DFT results

Within ωB97M-V/SMD//B3LYP-D4 with no outer waters, aqueous [Cr(NH2OH)(OH)(H2O)4]²⁺ (octahedral, quartet, ligand bound by 1 O on N, protonated at amine N; ligand, in any protonation state: hydroxylamine) is found to have a highest occupied MO energy of -10.368 eV, a lowest unoccupied MO energy (orbital may be spatially diffuse) of 0.357 eV, a ΔE_solv (continuum model) of -893.8 kJ mol⁻¹ and an electric dipole moment with respect to the center of mass of 3.93 D.